Relaxed structures from a DFT study of NF3 adsorbed on Si(111), with one CH3 on each top Si atom

They can include metastable forms and reference structures, such as a clean host or a free molecule. Learned potentials proposed many of the starting structures, and made any amorphous part.

A slab (C9F3H36NSi54), relaxed in r2SCAN+rVV10 with the first 27 atoms held:
103
Lattice="11.531 0 0 -5.7655 9.9862 0 0 0 28" pbc="T T F"
H 1.919 1.111 5
H 5.762 1.111 5
H 9.606 1.111 5
H -0.003 4.44 5
H 3.841 4.44 5
H 7.684 4.44 5
H -1.925 7.769 5
H 1.919 7.769 5
H 5.762 7.769 5
Si 1.922 1.11 6.495
Si 5.766 1.11 6.495
Si 9.609 1.11 6.495
Si 0 4.438 6.495
Si 3.844 4.438 6.495
Si 7.687 4.438 6.495
Si -1.922 7.767 6.495
Si 1.922 7.767 6.495
Si 5.766 7.767 6.495
Si 0 0 7.28
Si 3.844 0 7.28
Si 7.687 0 7.28
Si -1.922 3.329 7.28
Si 1.922 3.329 7.28
Si 5.766 3.329 7.28
Si -3.844 6.657 7.28
Si 0 6.657 7.28
Si 3.844 6.657 7.28
Si 3.841 0.002 9.629
Si 7.685 0.001 9.629
Si 11.528 0.002 9.629
Si 1.919 3.33 9.629
Si 5.763 3.33 9.629
Si 9.607 3.331 9.629
Si -0.002 6.659 9.629
Si 3.841 6.659 9.629
Si 7.685 6.659 9.629
Si -0.002 2.221 10.415
Si 3.841 2.221 10.415
Si 7.685 2.22 10.413
Si -1.924 5.55 10.414
Si 1.919 5.549 10.416
Si 5.763 5.55 10.414
Si -3.846 8.878 10.415
Si -0.002 8.878 10.414
Si 3.842 8.878 10.415
Si -0.005 2.222 12.766
Si 3.839 2.221 12.765
Si 7.683 2.219 12.763
Si 1.917 5.55 12.766
Si -1.927 5.55 12.763
Si 5.76 5.55 12.763
Si -3.848 8.879 12.765
Si -0.004 8.879 12.764
Si 3.84 8.879 12.766
Si 7.682 4.439 13.55
Si 1.918 1.112 13.556
Si 5.761 1.111 13.555
Si 9.605 1.112 13.556
Si -0.005 4.441 13.557
Si 3.84 4.44 13.556
Si -1.926 7.769 13.554
Si 1.918 7.769 13.556
Si 5.762 7.769 13.557
C 1.916 1.116 15.462
C 5.762 1.117 15.462
C 9.601 1.116 15.463
C -0.012 4.445 15.464
C 3.839 4.443 15.463
C 7.68 4.45 15.454
C -1.927 7.776 15.46
C 1.916 7.772 15.463
C 5.763 7.771 15.464
H 2.321 2.053 15.85
H 6.171 2.052 15.849
H -1.026 4.324 15.848
H 6.669 4.335 15.848
H 8.081 5.392 15.831
H -1.521 8.713 15.847
H 2.522 0.299 15.856
H 6.365 0.297 15.855
H 10.208 0.299 15.857
H 0.903 1.001 15.851
H 4.749 1.006 15.852
H 8.588 1.001 15.851
H 10.005 2.053 15.851
H 0.597 3.631 15.86
H 4.444 3.624 15.856
H 8.292 3.641 15.857
H 2.826 4.331 15.852
H 0.386 5.384 15.854
H 4.247 5.378 15.851
H -1.323 6.959 15.856
H 2.521 6.954 15.856
H 6.367 6.95 15.855
H -2.94 7.662 15.851
H 0.903 7.659 15.852
H 4.75 7.659 15.855
H 2.323 8.708 15.851
H 6.172 8.705 15.853
F -1.956 5.473 18.203
F -3.786 6.59 18.284
F 7.758 4.513 18.809
N -3.055 5.672 19.019

A slab (C9F3H36NSi54), relaxed in r2SCAN+rVV10 with the first 27 atoms held:
103
Lattice="11.531 0 0 -5.7655 9.9862 0 0 0 28" pbc="T T F"
H 1.919 1.111 5
H 5.762 1.111 5
H 9.606 1.111 5
H -0.003 4.44 5
H 3.841 4.44 5
H 7.684 4.44 5
H -1.925 7.769 5
H 1.919 7.769 5
H 5.762 7.769 5
Si 1.922 1.11 6.495
Si 5.766 1.11 6.495
Si 9.609 1.11 6.495
Si 0 4.438 6.495
Si 3.844 4.438 6.495
Si 7.687 4.438 6.495
Si -1.922 7.767 6.495
Si 1.922 7.767 6.495
Si 5.766 7.767 6.495
Si 0 0 7.28
Si 3.844 0 7.28
Si 7.687 0 7.28
Si -1.922 3.329 7.28
Si 1.922 3.329 7.28
Si 5.766 3.329 7.28
Si -3.844 6.657 7.28
Si 0 6.657 7.28
Si 3.844 6.657 7.28
Si -1.922 3.328 9.628
Si 1.922 3.328 9.628
Si 5.766 3.328 9.628
Si -3.844 6.657 9.628
Si 0 6.657 9.628
Si 3.843 6.657 9.628
Si -1.922 9.985 9.628
Si 1.923 9.985 9.628
Si 5.765 9.985 9.628
Si 0 2.217 10.412
Si 3.844 2.218 10.413
Si 7.688 2.217 10.412
Si -1.921 5.547 10.413
Si 1.922 5.547 10.413
Si 5.765 5.547 10.412
Si -3.843 8.876 10.412
Si 0.002 8.875 10.412
Si 3.844 8.875 10.415
Si 0 2.215 12.761
Si 3.844 2.216 12.763
Si 7.688 2.213 12.762
Si -1.922 5.545 12.763
Si 1.924 5.546 12.762
Si 5.765 5.544 12.761
Si -3.845 8.874 12.762
Si 0.001 8.873 12.761
Si 3.844 8.873 12.765
Si 0.003 4.434 13.549
Si 7.687 4.432 13.548
Si -1.922 7.766 13.548
Si 1.923 1.106 13.553
Si 5.766 1.105 13.553
Si 9.611 1.106 13.555
Si 3.845 4.434 13.553
Si 1.922 7.763 13.556
Si 5.767 7.762 13.555
C 1.923 1.107 15.459
C 5.77 1.101 15.459
C 9.612 1.105 15.461
C 0.003 4.426 15.454
C 3.849 4.433 15.459
C 7.683 4.435 15.453
C -1.911 7.769 15.453
C 1.926 7.759 15.462
C 5.773 7.762 15.461
H 2.525 0.284 15.849
H 6.376 0.28 15.846
H 0.91 0.996 15.849
H 2.334 2.039 15.849
H 0.623 3.616 15.842
H 4.453 3.611 15.847
H 8.307 3.631 15.848
H -1.009 4.288 15.836
H 6.673 4.301 15.843
H 8.07 5.38 15.836
H 2.534 6.939 15.848
H -1.281 6.962 15.832
H -1.522 8.711 15.842
H 10.221 0.287 15.85
H 4.758 0.986 15.852
H 8.6 0.986 15.852
H 6.179 2.034 15.852
H 10.016 2.04 15.854
H 2.837 4.32 15.852
H 0.388 5.366 15.853
H 4.259 5.365 15.85
H 6.385 6.946 15.851
H -2.917 7.627 15.853
H 0.916 7.642 15.857
H 4.763 7.64 15.855
H 2.334 8.693 15.854
H 6.175 8.699 15.85
N -1.924 5.569 18.067
F -2.98 6.249 18.645
F -1.993 4.347 18.708
F -0.838 6.154 18.69

A slab (C9F3H36NSi54), relaxed in r2SCAN+rVV10 with the first 27 atoms held:
103
Lattice="11.531 0 0 -5.7655 9.9862 0 0 0 28" pbc="T T F"
H 1.919 1.111 5
H 5.762 1.111 5
H 9.606 1.111 5
H -0.003 4.44 5
H 3.841 4.44 5
H 7.684 4.44 5
H -1.925 7.769 5
H 1.919 7.769 5
H 5.762 7.769 5
Si 1.922 1.11 6.495
Si 5.766 1.11 6.495
Si 9.609 1.11 6.495
Si 0 4.438 6.495
Si 3.844 4.438 6.495
Si 7.687 4.438 6.495
Si -1.922 7.767 6.495
Si 1.922 7.767 6.495
Si 5.766 7.767 6.495
Si 0 0 7.28
Si 3.844 0 7.28
Si 7.687 0 7.28
Si -1.922 3.329 7.28
Si 1.922 3.329 7.28
Si 5.766 3.329 7.28
Si -3.844 6.657 7.28
Si 0 6.657 7.28
Si 3.844 6.657 7.28
Si -0.002 0.001 9.629
Si 3.842 0.001 9.629
Si 7.685 0 9.629
Si 1.92 3.33 9.629
Si 5.764 3.33 9.629
Si 9.607 3.329 9.629
Si -3.845 6.658 9.629
Si -0.002 6.659 9.629
Si 3.842 6.658 9.629
Si -0.001 2.22 10.415
Si 3.842 2.219 10.414
Si 7.686 2.219 10.414
Si -1.923 5.549 10.415
Si 1.92 5.549 10.414
Si 5.764 5.549 10.415
Si -3.845 8.877 10.415
Si -0.001 8.877 10.416
Si 3.842 8.877 10.415
Si -0.003 2.219 12.765
Si 3.841 2.217 12.764
Si 7.685 2.218 12.764
Si -1.923 5.549 12.765
Si 1.918 5.549 12.763
Si 5.763 5.548 12.765
Si -3.846 8.876 12.765
Si -0.003 8.877 12.768
Si 3.84 8.877 12.765
Si 3.84 4.436 13.55
Si 1.919 1.109 13.556
Si 5.763 1.11 13.558
Si 9.607 1.11 13.556
Si -0.002 4.438 13.556
Si 7.687 4.438 13.552
Si -1.925 7.767 13.558
Si 1.92 7.766 13.558
Si 5.762 7.768 13.554
C 1.919 1.112 15.463
C 5.758 1.113 15.465
C 9.605 1.113 15.463
C -0.001 4.441 15.462
C 3.838 4.45 15.455
C 7.682 4.431 15.458
C -1.925 7.766 15.464
C 1.92 7.771 15.465
C 5.768 7.773 15.46
H 8.301 3.622 15.849
H 2.828 4.322 15.85
H 6.668 4.291 15.835
H 4.227 5.399 15.826
H 6.387 6.962 15.846
H 6.163 8.714 15.847
H 2.52 0.29 15.855
H 6.365 0.297 15.859
H 10.207 0.292 15.856
H 0.906 1.004 15.853
H 4.744 0.996 15.851
H 8.592 1.002 15.852
H 2.332 2.045 15.852
H 6.16 2.05 15.856
H 10.015 2.046 15.852
H 0.602 3.622 15.855
H 4.461 3.649 15.856
H -1.015 4.33 15.853
H 0.407 5.376 15.851
H 8.063 5.373 15.857
H -1.319 6.947 15.855
H 2.526 6.954 15.86
H -2.938 7.649 15.854
H 4.759 7.643 15.857
H 0.908 7.658 15.855
H -1.521 8.701 15.856
H 2.327 8.707 15.852
N 5.676 5.484 18.101
F 5.578 4.175 18.536
F 4.5 6.029 18.583
F 6.606 6.003 18.98

A slab (C9F3H36NSi54), relaxed in r2SCAN+rVV10 with the first 27 atoms held:
103
Lattice="11.531 0 0 -5.7655 9.9862 0 0 0 28" pbc="T T F"
H 1.919 1.111 5
H 5.762 1.111 5
H 9.606 1.111 5
H -0.003 4.44 5
H 3.841 4.44 5
H 7.684 4.44 5
H -1.925 7.769 5
H 1.919 7.769 5
H 5.762 7.769 5
Si 1.922 1.11 6.495
Si 5.766 1.11 6.495
Si 9.609 1.11 6.495
Si 0 4.438 6.495
Si 3.844 4.438 6.495
Si 7.687 4.438 6.495
Si -1.922 7.767 6.495
Si 1.922 7.767 6.495
Si 5.766 7.767 6.495
Si 0 0 7.28
Si 3.844 0 7.28
Si 7.687 0 7.28
Si -1.922 3.329 7.28
Si 1.922 3.329 7.28
Si 5.766 3.329 7.28
Si -3.844 6.657 7.28
Si 0 6.657 7.28
Si 3.844 6.657 7.28
Si -0.001 0 9.628
Si 3.843 0 9.628
Si 7.687 0 9.628
Si -1.922 3.329 9.628
Si 1.921 3.329 9.628
Si 5.765 3.329 9.628
Si -3.844 6.658 9.628
Si 0 6.658 9.628
Si 3.843 6.659 9.628
Si 0 2.219 10.413
Si 3.844 2.219 10.413
Si 7.687 2.219 10.413
Si -1.921 5.549 10.412
Si 1.922 5.548 10.413
Si 5.765 5.549 10.412
Si -3.844 8.877 10.414
Si 0 8.877 10.414
Si 3.844 8.877 10.415
Si 0 2.218 12.762
Si 3.844 2.219 12.763
Si 7.687 2.217 12.762
Si -1.921 5.547 12.761
Si 1.924 5.549 12.762
Si 5.764 5.549 12.761
Si -3.844 8.876 12.764
Si -0.001 8.876 12.764
Si 3.844 8.877 12.766
Si 0.003 4.438 13.548
Si 7.686 4.437 13.546
Si 1.922 1.109 13.554
Si 5.766 1.109 13.554
Si 9.61 1.111 13.556
Si 3.845 4.438 13.553
Si -1.922 7.765 13.554
Si 1.922 7.767 13.555
Si 5.766 7.766 13.555
C 1.924 1.111 15.46
C 5.768 1.112 15.46
C 9.608 1.116 15.462
C -0.004 4.432 15.453
C 3.847 4.441 15.459
C 7.69 4.449 15.451
C -1.919 7.765 15.461
C 1.922 7.765 15.461
C 5.768 7.768 15.461
H 2.334 2.045 15.849
H 6.178 2.046 15.848
H 0.612 3.62 15.846
H 8.303 3.637 15.846
H -1.019 4.297 15.829
H 6.68 4.333 15.849
H 4.256 5.375 15.848
H 8.093 5.391 15.825
H -1.312 6.945 15.848
H 6.176 8.704 15.849
H 2.528 0.291 15.851
H 6.373 0.292 15.851
H 10.214 0.298 15.856
H 0.911 1 15.852
H 4.756 1 15.852
H 8.595 1 15.852
H 10.012 2.051 15.853
H 4.452 3.621 15.85
H 2.834 4.328 15.851
H 0.381 5.372 15.852
H 2.528 6.946 15.851
H 6.374 6.95 15.854
H -2.93 7.65 15.855
H 0.909 7.65 15.851
H 4.756 7.655 15.853
H -1.51 8.7 15.85
H 2.329 8.7 15.852
N -2.031 5.286 18.209
F -2.053 3.916 18.397
F 8.262 5.656 18.698
F -1.192 5.694 19.227
